We ran hybrid DFT (HSE06) on In on a lattice site neighboring the vacancy (InSi–VSi) in c-Si (charge -1, spin 1, about D3d symmetry, nucleus: Si with 4 Si at 2.36 to 2.38 Å, 3.94 Å from the atom with the most spin, mean of 6 alike) (remark: the isotropic part lacks core polarization) and found that its isotropic HFCC of ²⁹Si is -5.12 MHz and its anisotropic HF interaction constant b for ²⁹Si (defined by A∥ = a + 2b) is -0.92 MHz.

When a Ga atom (bonded to 4 O at 1.83 to 1.86 Å) (the 2nd highest in coupling of 3 such) in amorphous In-Ga oxide (In:Ga = 1:5) (defect-free, quenched sample 2) is calculated with LAK on r2SCAN geometries (remark: such values missed their lab check; a learned potential made the glass), the ⁷¹Ga C_Q is 9.2 MHz.

When the step along [1-210] (that of faces tilted towards (10-10)) on the (10-11) surface of Ru (P63/mmc) (unreconstructed, terrace ending in a close pair of planes, one layer high, from the vicinal (30-32) surface with terraces 13.4 Å wide, lowest-energy edge termination in PBEsol, whose least coordinated atom is Ru with 8 neighbours) is calculated with RPBE on rescaled PBEsol geometries (remark: the same calculation in r2SCAN+rVV10 missed its lab check; depends on the convention for the terraces' area, here their perpendicular projection), the step energy per repeat unit along the edge is 247 meV and the step energy per unit length is 90.6 meV/Å.

When a Zn atom (bonded to 4 O; 3.47 Å from the defect) at interstitial H (charge -1; as H on metal; nearest metals Zn at 1.6 Å, Zn at 1.7 Å, Ga at 2.8 Å, Zn at 3.3 Å and Ga at 3.3 Å) in amorphous In-Ga-Zn-O (In:Ga:Zn = 2:1:2) is calculated with LAK on r2SCAN geometries (remark: such values missed their lab check; a learned potential made the glass; usually not the lowest form at this charge), the ⁶⁷Zn quadrupolar coupling constant C_Q is 22.4 MHz.

We ran r2SCAN+rVV10 with HSE06 band edges on a substitutional vanadium impurity at the In site in zinc-blende InAs (in the growth that favours it most, with chemical potentials relative to the elements of -1.36 eV for V and -0.72 eV for In) (remark: not checked against measurements) and found that its formation energy (charge +2, Fermi level at VBM) is 1.82 eV, its formation energy (charge 0, Fermi level at VBM) is 1.24 eV, its formation energy (charge -1, Fermi level at VBM) is 2.31 eV and its defect formation enthalpy with the Fermi energy at midgap is 1.24 eV.

We ran r2SCAN on r2SCAN+rVV10 geometries on 2H-stacked MoSe2 (P63/mmc) in which vanadium substitutes for 3.12% of the molybdenum atoms (impurity density 5.0×10²⁰ cm⁻³) (bulk layered crystal, periodic array of neutral dopants, at the undoped r2SCAN+rVV10 lattice, no spin-orbit coupling) (remark: the same calculation in HSE06 missed its lab check; the sampled k-points may miss some valleys) and found that its hole optical effective mass (undoped host, same hole concentration, jellium background) is 1.00 m₀ and its unscreened plasma energy Ep of the host crystal with the same hole density compensated by jellium instead of dopant ions is 0.834 eV.

When an O atom (bonded to 2 In and 1 Ga; 3.24 Å from the defect) at an O vacancy (charge +2; the missing O was bonded to 1 In and 2 Ga; nearest metals Ga at 1.6 Å, Ga at 2.1 Å, In at 2.3 Å, In at 3.3 Å and Zn at 3.6 Å) in a-InGaZnO4 obtained at a quenching rate of 270 K ps⁻¹ is calculated with HSE06 on r2SCAN geometries (remark: such values missed their lab check; a learned potential made the glass; includes a lasting rearrangement of the glass), the C_Q(¹⁷O) is 5.96 MHz.

We ran DD-RSH-CAM on Zn on Nb's site in ferroelectric LiNbO3 (R3c) and found that its (2+/+) defect level above the top of the valence band is 2.33 eV, its (2+/+) defect level below the bottom of the conduction band is 3.97 eV, its (+/0) defect level above the top of the valence band is 2.62 eV, its (+/0) defect level below the bottom of the conduction band is 3.67 eV, its (0/3-) defect level above the top of the valence band is 2.62 eV and its (0/3-) defect level below the bottom of the conduction band is 3.67 eV.

We ran r2SCAN+rVV10 on rev-vdW-DF2 geometries on an ordered monolayer of the thiol C12H10S (R-SH → RS* + ½ H2, R = biphenyl-4-yl) on clean Ag(111) (3.97 molecules per nm², 2 per cell) (remark: not checked against measurements; without the metal adatoms that real thiolates bind) and found that its grafting energy per molecule from the vapour onto the ungrafted surface (favourable when negative) is -1.57 eV.

When the reaction HF* → F* + H* on Ni/Si-terminated NiSi(010) (axes b < a < c) is calculated with r2SCAN+rVV10//rev-vdW-DF2 (remark: not checked against measurements), the reaction energy at infinite separation of the adsorbed species is -2.12 eV.

When the Ru–vacancy pair moving on the N sublattice in Al1 N2 Ti1 (I4_1/amd) (an ordered alloy) is calculated with optB86b-vdW on r2SCAN geometries (remark: not checked against measurements), the solute–vacancy binding energy (positive = attractive) is 1.16 eV.

We ran r2SCAN+rVV10 on wurtzite Al0.67Sc0.33N(0001) sandwiched between short-circuited Zr(0001) electrodes (8 cation planes thick, ordered alloy with zigzag chains of the rarer cation, hcp Zr strained to fit the film, single domain) (remark: not checked against measurements; an interface reacted) and found that its zero-field Pz of the mid-film structure (layered hexagonal reference) is 106.2 μC/cm2, its displacement field D in the middle of the film is 106.3 μC/cm2 and its εzz at the film center (relative to bulk at the same in-plane lattice) is 0.1 %.

When the abstraction saddle point of the gas-phase reaction In(CH3)3 + OH → In(CH2)(CH3)2 + H2O (doublet path) is calculated with ωB97X-D3(BJ), the imaginary frequency magnitude is 1440 cm⁻¹, the indium–oxygen interatomic distance for the additional bond joining the reactants is 2.21 Å, the bond order (Mayer) of the additional In···O bonding interaction between the reactants is 0.49, the net charge of the first reactant fragment from Hirshfeld population analysis is 0.20 e and the excess of spin-up over spin-down electrons on the first reactant's atoms is 0.95.

We ran transition-state theory on optB88-vdW//r2SCAN+rVV10 on the reaction C2H3O2* + H* → AcOH at a full inhibitor layer of acetic acid (bound by AcOH + OH* → C2H3O2* + H2O; 3.4 per nm²) on amorphous WO3 with 4.1 OH per nm² (a model of tungsten's native oxide) (1.46 nm² cell) (remark: r2SCAN+rVV10 missed its lab check on layers' densities and losses; a higher saddle may lie on the way; one patch of a glass that a learned potential made; the loss may only thin the layer) and found that its log10(r_net / s⁻¹) per site at 150 °C, competing reactions neglected is 1.1, its log10(r_net / s⁻¹) per site at 250 °C, competing reactions neglected is 4.3, its log10(r_net / s⁻¹) per site at 350 °C, competing reactions neglected is 6.3 and its log10(r_net / s⁻¹) per site at 450 °C, competing reactions neglected is 7.4.

When a substitutional Ru impurity at the Mo site (RuMo) in 3R-MoS2 (R3m) (with the pure elements as reservoirs) is calculated with rev-vdW-DF2 with HSE06 band edges (remark: not checked against measurements), the defect formation enthalpy with the Fermi energy at midgap is 2.97 eV and the lowest-formation-energy charge state at midgap is 0.00 e.

We ran ωB97X-D3(BJ) on gaseous AsF2Cl⁻ (doublet, anion of: chlorodifluoroarsine) and found that its q_Hirshfeld(As) is 0.16 e, its least positive Hirshfeld partial charge among the fluorine atoms is -0.35 e, its highest q_Hirshfeld among the F atoms is -0.25 e, its q_Hirshfeld(Cl) is -0.57 e, its spin population (Hirshfeld) of the arsenic atom is 0.83 and its lowest spin population on an individual fluorine atom from Hirshfeld analysis is 0.06.